When Nd on Li's site in Li2HfO3 (space group C2/c) (site 4e at 0 0.24 0.25) is calculated with HSE (remark: 4f levels left out), the (−1/−2) double acceptor level above the valence band is 5.73 eV, the (−1/−2) double acceptor level below the conduction band is 0.29 eV, the (−2/−3) triple acceptor level above the valence band is 5.98 eV and the (−2/−3) triple acceptor level below the conduction band is 0.04 eV. We ran r²SCAN+rVV10 with HSE06 band edges on substitutional phosphorus on the sulfur site (P$_{S}$) in Cs$_{2}$Ba$_{3}$Cu$_{2}$Sb$_{2}$S$_{10}$ (space group C2/m) (site 8j at 0.06 0.14 0.74) and found that its (+1/0) donor level above the valence band is 0.48 eV, its (+1/0) donor level below the conduction band is 1.93 eV, its (0/−1) acceptor level above the valence band is 1.40 eV, its (0/−1) acceptor level below the conduction band is 1.01 eV, its (−1/−2) double acceptor level above the valence band is 1.56 eV and its (−1/−2) double acceptor level below the conduction band is 0.85 eV.